{"compound": "orthorhombic HfTaSiGe", "space_group": "Pmmm", "method": "PET-OMAD-S (machine-learned potential)", "lowest zone-center optical phonon frequency (negative if imaginary) [cm^-1]": -48.81}
{"compound": "B2 RhAl", "space_group": "Pm-3m", "method": "GGA-PBEsol", "volumetric mass density [g/cm³]": 8.191, "mean nearest-neighbour distance [Å]": 2.576, "length of lattice vector a [Å]": 2.975, "⟨dNN⟩ (Rh site, 8-fold coordination) [Å]": 2.576, "experimental value": "density 8.1 g/cm³ (X-ray), a = 2.98 Å (CsCl type)"}
{"compound": "Pb4SSe3", "space_group": "Imma", "method": "GGA-PBE", "remark": "doubtful: the gap is so narrow that the bands may be inverted", "CBM effective mass [m_0]": 0.12}
{"compound": "monoclinic CrCoSi6P6", "space_group": "P21", "method": "GGA-PBE", "magnetic moment per atom [μ_B/atom]": 0.2}